Calculated properties

At the r²SCAN level, orthorhombic WMo2Cr3 [Cmmm] shows a real dielectric function ε1(633 nm) of 7.0 and an imaginary part of the dielectric function at 633 nm of 35.
At the r²SCAN level, Sc8NSe3S3 [R-3m] shows a real dielectric function ε1(633 nm) of -3.3 and an imaginary part of the dielectric function at 633 nm of 10.
At the r²SCAN level, tetragonal ZrNiPt2 [I4/mmm] shows a real dielectric function ε1(633 nm) of 11 and an imaginary part of the dielectric function at 633 nm of 19.
At the r²SCAN level, tetragonal TiMo5Ga2 [P-4m2] shows a real dielectric function ε1(633 nm) of 5.2 and an imaginary part of the dielectric function at 633 nm of 30.